Calculated properties

## two-atom system of uncharged Ca and Au in free space, lowest state found, referenced to the free atoms
scalar-relativistic LDA results
remark: not checked against measurements
interaction energy (1.3 Å apart): 39.24 eV
interaction energy (1.4 Å apart): 24.68 eV
interaction energy (1.5 Å apart): 15.28 eV
interaction energy (1.6 Å apart): 8.933 eV
interaction energy (1.8 Å apart): 1.924 eV
interaction energy (2 Å apart): -1.244 eV

## an isolated pair of neutral K atoms, lowest electronic state found, relative to the separate atoms
scalar-relativistic LDA results
remark: not checked against measurements
interaction energy (0.5 Å apart): 835.2 eV
interaction energy (0.6 Å apart): 511.2 eV
interaction energy (0.7 Å apart): 333.0 eV
interaction energy (0.8 Å apart): 214.7 eV
interaction energy (0.9 Å apart): 138.3 eV
interaction energy (1 Å apart): 92.89 eV

## an isolated pair of neutral Be and Ag atoms, lowest electronic state found, relative to the separate atoms
scalar-relativistic ωB97M-V results
remark: not checked against measurements
interaction energy (0.4 Å apart): 757.9 eV
interaction energy (0.45 Å apart): 549.4 eV
interaction energy (0.5 Å apart): 409.6 eV
interaction energy (0.6 Å apart): 241.7 eV
interaction energy (0.7 Å apart): 147.7 eV
interaction energy (0.8 Å apart): 89.49 eV

## an isolated pair of neutral As and Se atoms, lowest electronic state found, relative to the separate atoms
scalar-relativistic LDA results
remark: not checked against measurements
interaction energy (0.6 Å apart): 1006.9 eV
interaction energy (0.7 Å apart): 562.5 eV
interaction energy (0.8 Å apart): 321.7 eV
interaction energy (0.9 Å apart): 193.8 eV
interaction energy (1 Å apart): 121.4 eV
interaction energy (1.1 Å apart): 77.33 eV

## an isolated pair of neutral V and Co atoms, lowest electronic state found, relative to the separate atoms
scalar-relativistic MP2 results
remark: not checked against measurements; less sure, as one determinant describes the pair poorly; far from CCSD(T), as second order isn't enough
interaction energy (1.3 Å apart): 1.498 eV
interaction energy (1.4 Å apart): -3.577 eV
interaction energy (1.6 Å apart): -9.698 eV

## an isolated pair of neutral Sr and Re atoms, lowest electronic state found, relative to the separate atoms
scalar-relativistic LDA results
remark: not checked against measurements
interaction energy (0.8 Å apart): 591.5 eV
interaction energy (0.9 Å apart): 361.8 eV
interaction energy (1 Å apart): 223.8 eV

## an isolated pair of neutral Fe and Rb atoms, lowest electronic state found, relative to the separate atoms
scalar-relativistic LDA results
remark: not checked against measurements
interaction energy (0.6 Å apart): 876.7 eV
interaction energy (0.7 Å apart): 514.3 eV
interaction energy (0.8 Å apart): 298.3 eV
interaction energy (0.9 Å apart): 175.0 eV
interaction energy (1 Å apart): 107.1 eV
interaction energy (1.1 Å apart): 66.42 eV

## two-atom system of uncharged B and As in free space, lowest state found, referenced to the free atoms
scalar-relativistic Hartree-Fock results
remark: not checked against measurements
interaction energy (1.4 Å apart): 3.714 eV
interaction energy (1.5 Å apart): 1.201 eV
interaction energy (1.6 Å apart): -0.248 eV

## two-atom system of uncharged Ca and I in free space, lowest state found, referenced to the free atoms
scalar-relativistic LDA results
remark: not checked against measurements
interaction energy (0.6 Å apart): 1035.5 eV
interaction energy (0.7 Å apart): 618.0 eV
interaction energy (0.8 Å apart): 395.6 eV
interaction energy (0.9 Å apart): 264.8 eV
interaction energy (1 Å apart): 181.9 eV
interaction energy (1.1 Å apart): 125.3 eV

## an isolated pair of neutral Zn and In atoms, lowest electronic state found, relative to the separate atoms
scalar-relativistic CCSD(T) results
remark: not checked against measurements
interaction energy (1.4 Å apart): 28.11 eV
interaction energy (1.5 Å apart): 18.64 eV
interaction energy (1.6 Å apart): 12.33 eV
interaction energy (1.8 Å apart): 5.381 eV
interaction energy (2 Å apart): 2.232 eV
interaction energy (2.2 Å apart): 0.784 eV

## an isolated pair of neutral Hf and Re atoms, lowest electronic state found, relative to the separate atoms
scalar-relativistic ωB97M-V results
remark: not checked against measurements; lacks spin-orbit coupling, which matters here
interaction energy (1.1 Å apart): 155.1 eV
interaction energy (1.2 Å apart): 92.67 eV
interaction energy (1.3 Å apart): 54.72 eV
interaction energy (1.4 Å apart): 31.48 eV
interaction energy (1.5 Å apart): 17.39 eV
interaction energy (1.6 Å apart): 9.059 eV

## two-atom system of uncharged Fe and Bi in free space, lowest state found, referenced to the free atoms
scalar-relativistic ωB97M-V results
remark: not checked against measurements
interaction energy (0.8 Å apart): 489.1 eV
interaction energy (0.9 Å apart): 306.2 eV